Simulation summary

With rev-vdW-DF2, we obtain for a neutral carbon-site vacancy (VC) (site 3 of 3) in Ti3C2O in C2/m (36-atom supercell, referenced to the pure elements) (remark: doubtful: it includes the strain energy of another functional's geometry) an E_form of 1.97 eV.